{"formula": "adsorbed Pt monomer on Ti(0001) stretched biaxially by 3%", "xc": "PBEsol", "shortest distance to an Ti atom at the most stable adsorption site [angstrom]": 2.45, "zad − z_top(clean) at the lowest-energy site [angstrom]": 1.71, "Hirshfeld spin moment (absolute value) of the adsorbed atom at its global-minimum adsorption site [μB]": 0.00}
{"formula": "single F adatom on bare rutile TiO2(110)", "xc": "r2SCAN+rVV10", "remark": "may depend on the cell and k-mesh; depends on the slab's thickness", "adatom–Ti bond length (shortest) at the lowest-barrier diffusion transition state [angstrom]": 2.11, "adatom height at the transition state of the easiest hop, relative to the clean surface's outermost atom [angstrom]": 0.30, "Bader charge in the transition state (TS) of the easiest hop [e]": -0.71, "abs(μ_spin) on the adatom (Hirshfeld, easiest-hop saddle) [μB]": 0.01}